Calculated properties

4H-silicon carbide (P63mc), point defect Os(Si), 4H polytype, charge +2, spin 1, on the quasi-cubic site of Si, about C3v symmetry, nucleus: Si with 4 C at 1.87 to 1.94 Å, 3.16 Å from the atom with the most spin, mean of 9 alike by r2SCAN on HSE06 geometries -> integrated spin magnetization in the atom's Voronoi volume 0.027 electrons
monoclinic HfO2 (P21/c), C on O's site next to Lu on Hf's site, charge 0, spin 1/2, on the O site with 3 Hf at a mean 2.08 Å, about C1 symmetry, nucleus: Lu with 6 O at 2.15 to 2.33 Å, part of the defect, 2.86 Å from the atom with the most spin by DD-PBE0 on HSE06 geometries -> integrated spin magnetization in the atom's Voronoi volume 0.001 electrons